DFT results

Q: What does DFT-r2SCAN give for IrPdSi2 (Pmc21)?
A: The Bader volume averaged over Ir sites is 19.7 Å3, the Bader volume averaged over Pd sites is 16.8 Å3 and the Bader volume averaged over Si sites is 10.7 Å3.

Q: What does DFT-r2SCAN give for YScRh (P21/m)?
A: The Bader volume averaged over Y sites is 18.7 Å3, the Bader volume averaged over Sc sites is 12.4 Å3 and the Bader volume averaged over Rh sites is 36.6 Å3.

Task: estimate the r²SCAN+rVV10 result for RbAgOsCl6 (P1).
Answer: Bader volume averaged over Rb sites 27.7 Å3, Bader volume averaged over Ag sites 21.8 Å3, Bader volume averaged over Os sites 13.8 Å3 and Bader volume averaged over Cl sites 29.0 Å3

Task: estimate the DFT-r2SCAN result for Fr₄O₁₇Pa₃Si₄ (C2/m).
Answer: Bader volume averaged over Fr sites 39.6 Å3, Bader volume averaged over Pa sites 16.7 Å3, Bader volume averaged over Si sites 2.8 Å3 and Bader volume averaged over O sites 17.2 Å3

Task: estimate the DFT-r2SCAN result for Ba₂Cu₃F₁₄Mg (P1̄).
Answer: Bader volume averaged over Ba sites 22.8 Å3, Bader volume averaged over Cu sites 7.4 Å3, Bader volume averaged over Mg sites 5.0 Å3 and Bader volume averaged over F sites 12.8 Å3

Q: What does DFT-r2SCAN give for Ca2InSn (P4/mmm)?
A: The Bader volume averaged over Ca sites is 15.4 Å3, the Bader volume averaged over In sites is 40.4 Å3 and the Bader volume averaged over Sn sites is 42.2 Å3.

Q: What does r²SCAN+U give for Bi₂CoO₆Ti (R3)?
A: The Bader volume averaged over Bi sites is 17.8 Å3, the Bader volume averaged over Co sites is 9.3 Å3, the Bader volume averaged over Ti sites is 7.0 Å3 and the Bader volume averaged over O sites is 12.5 Å3.

Task: estimate the r²SCAN+rVV10 result for C22H24Cl2N2O4 (P-1).
Answer: Bader volume averaged over C sites 9.6 Å3, Bader volume averaged over H sites 6.1 Å3, Bader volume averaged over O sites 16.8 Å3, Bader volume averaged over N sites 13.4 Å3 and Bader volume averaged over Cl sites 30.2 Å3